DFT results

At the a photovoltaic cell's simulation (drift-diffusion, with HSE06's gap and AMSET on r²SCAN's bands) level, LiGaAl3As3Se2 (Imm2) (light: 520, lifetime: 1, gap: HSE06, bands: semilocal) shows a ηPV (520 nm laser illumination) of 53.5 %, an open-circuit voltage under 520 nm laser illumination of 1.74 V, a Jsc/Pin (520 nm laser) of 398 mA/W and a FF under 520 nm laser irradiation of 77 %.

At the r2SCAN meta-GGA level, NiAs-type cobalt monoselenide shows a magnetic moment per atom of 0.70 μ_B/atom.

According to r²SCAN+U, BaCr2ReO6 (P6322) has a V/N of 14.5 Å³/atom.

At the r²SCAN+U level, Ca2La2Cu3O8 (I4/mmm) shows a G of 74 GPa and an elastic modulus of 189 GPa.